Computed values

| compound | system | functional | remark | A_iso(⁸⁹Y) [MHz] | Y-89 axial HFCC b (A∥ = a_iso + 2b) [MHz] |
|---|---|---|---|---|---|
| bixbyite yttrium oxide | pair made of H at an interstitial site and H at an interstitial site, charge -1, spin 1/2, about C3 symmetry, nucleus: Y with 6 O at 2.29 Å and 1 H at 2.49 Å, 2.49 Å from the atom with the most spin | PBEsol on HSE06 geometries | this charge is never the stable one; the isotropic part lacks core polarization | 4.99 | -0.38 |